Calculated properties

ωB97M-V/C-PCM//B3LYP-D4 gives the aqueous cleavage of the Si-O bond of SiF3-OSiH3 (a cluster model of SiO2) by HCl (3 further explicit waters, etchant at 1 mol/L, its parts already together, associative path) (remark: this method missed its lab check) a Gibbs energy of the third intermediate relative to the separated reactants (adduct, 25 °C) of 52.8 kJ/mol, a Gibbs energy of the fourth transition state relative to the separated reactants (Si-O breaks and H transfer, 25 °C) of 87.7 kJ/mol and a Gibbs energy of the product complex relative to the separated reactants (25 °C) of 62.4 kJ/mol. transition-state theory on r2SCAN+rVV10 gives the reaction SiH2Br2(g) → SiH2Br* + Br* (dissociative adsorption) at the two atoms of one dimer (bare Si and bare Si) on otherwise H-covered Si(001)-2×1 (2.36 nm² cell) (remark: this method missed its lab check on barriers) a log10 of the rate of crossing the barrier in s⁻¹ (from the gas at 1 Torr, per free site, 400 °C) of 3.7, a log10 of the rate of crossing the barrier in s⁻¹ (from the gas at 1 Torr, per free site, 600 °C) of 3.1, a log10 of the rate of crossing the barrier in s⁻¹ (from the gas at 1 Torr, per free site, 800 °C) of 2.8 and a log10 of the rate of crossing the barrier in s⁻¹ (from the gas at 1 Torr, per free site, 1000 °C) of 2.6.